At the r2SCAN+rVV10 level, the 180° DW on (11-20) in wurtzite-type MgTe (the armchair inversion boundary, at +3% biaxial strain across the polar axis) (remark: not checked against measurements; small changes of the gap are unreliable) shows a calculated VBM–CBM gap (of a single domain, on the supercell's k-mesh) of 2.8 eV, a calculated VBM–CBM gap (with the walls, on the supercell's k-mesh) of 2.8 eV, a VBM energy measured from the VBM of a single domain of 0.04 eV and an E_c − E_c(single domain) of 0.01 eV.
At the CCSD(T)//ωB97X-D3(BJ) level, gas-phase AsH⁺ production via e⁻ + AsH(NH2) → AsH⁺ + NH2 + 2e⁻ (remark: not checked against measurements) shows a thermochemical threshold at 0 K of 12.23 eV.
According to r²SCAN, the a fault with a vector of about [0.45 -0.41 0.5], which began as the Al-rich antiphase boundary on (2 1 0) with displacement vector 1/2[1 -1 1] in CsCl-type RuAl (remark: it slid to another displacement vector as it relaxed) has an excess volume per area (against the perfect crystal with as many atoms) of 0.09 Å, a shortest aluminum-aluminum distance of 2.70 angstrom, a minimum Al-Ru distance of 2.50 angstrom and a shortest ruthenium-ruthenium distance of 2.61 angstrom.
According to r2SCAN+rVV10, the reaction Mo(C6H6)2 → C12H11Mo* + H* (by C-H scission) at a full inhibitor layer of (dimethylamino)trimethylsilane (bound by SiMe3(NMe2) → SiC5H14N* + ½ H2; 2.0 per nm²), less one molecule per cell, on bare W(110) (1.48 nm² cell) (remark: not checked against measurements; a structure isn't fully relaxed) has a ΔE‡ relative to the separated reactants of -3.44 eV, a transition-state energy difference between the inhibited and uninhibited surfaces (inhibited − uninhibited, each at its best site) of 0.41 eV and a ΔE_rxn (separated reactants → adsorbed products) of -4.02 eV.
At the ωB97X-D3(BJ) level, the transition state of the gas-phase insertion WF6 + SiH2 → W(SiH2F)F5 (singlet path) shows a breaking W–F bond length of 1.91 angstrom, a W–F Mayer BO (bond being broken) of 0.80, a W-Si distance (forming bond) of 3.34 angstrom, a MBO of the forming W–Si bond of 0.15, a Si-F distance (forming bond) of 2.19 angstrom and a MBO of the forming Si–F bond of 0.21.
At the r²SCAN level, an In atom (with a share of the trapped electrons; neighbours O at 2.11, 2.12 and 2.13 Å; nearest metal Ga at 2.59 Å; 3.33 Å from the defect) at interstitial H (charge -1; as a hydroxyl; nearest metals Ga at 2.5 Å, In at 2.6 Å, In at 2.9 Å, Ga at 3.0 Å and In at 3.1 Å) in amorphous InGaO_x (In/Ga = 3/1) (remark: not checked against measurements; a learned potential made the glass; metals trap two of the electrons, and in HSE06 such forms are almost never as stable as charge +1; without the cell's charged background, about 0.2 eV higher per unit of positive charge; with the core hole its sign may differ) shows an initial-state indium 1s core-electron binding energy minus its mean value in the film without defects of 0.14 eV and an In 1s binding energy shift without final-state effects, relative to the same atom in the absence of the defect of -0.40 eV.
According to PBEsol + defect scattering theory, W on Ru's site in Ru in P63/mmc has a Tr(Δρ_0)/(3c) (c → 0) of 1.53 μΩ cm per at.%.
According to r²SCAN, O-site H (HO) in corundum-type gallium(III) oxide (charge +1) has a H displacement from the ideal lattice site of 0.27 angstrom.
According to rev-vdW-DF2, the band of the C-H stretch of CH3 bonded to N (mixed with the antisymmetric C-H stretch of CH3 bonded to N; the 2nd highest in wavenumber of 3 such; one mode per cell) at the reacting site after the step N-H* + Hf(NMe2)4 → N-Hf(NMe2)3* + HNMe2 on AlN(10-10) surface with each top-layer Al capped by one NH2 and each top-layer N by one H (0.9 nm² cell) (remark: the product may have lower forms) has an ω_harm of 2868 cm⁻¹.
According to optB88-vdW//rev-vdW-DF2, 2H Cu3Al martensite (remark: not checked against measurements) has a Gibbs formation energy at 200 °C, harmonic phonons of -0.181 eV atom⁻¹, a Gibbs formation energy at 300 °C, harmonic phonons of -0.180 eV atom⁻¹ and a Gibbs formation energy at 400 °C, harmonic phonons of -0.180 eV atom⁻¹.
At the r2SCAN+rVV10 level, a free-standing (111) slab of polar orthorhombic (Pca21) ZrO2 with 5 cation layers (polar axis c, with 2 H2O taken up on each face and 1 × (H⁺ taken off on the positive face and H⁺ added on the negative face) per 46 Å² cell) (remark: not checked against measurements) shows an interlayer relaxation between cation layers 1 and 2 relative to the bulk (numbered from the positive polar surface) of 0.0 %, an interlayer relaxation between cation layers 2 and 3 relative to the bulk (numbered from the positive polar surface) of -0.3 %, an interlayer relaxation between cation layers 3 and 4 relative to the bulk (numbered from the positive polar surface) of -0.1 % and an interlayer relaxation between cation layers 4 and 5 relative to the bulk (numbered from the positive polar surface) of 0.0 %.
According to scalar-relativistic r2SCAN, the Sn + Pb system (two neutral atoms in free space) (lowest electronic state found, spin-unrestricted) has a ⟨S²⟩ at 0.9 Å of 2.00, a ⟨S²⟩ at 1 Å of 0.00, a ⟨S²⟩ at 1.1 Å of 0.00, a ⟨S²⟩ at 1.2 Å of 0.00, a ⟨S²⟩ at 1.3 Å of 0.00 and a ⟨S²⟩ at 1.4 Å of 0.00.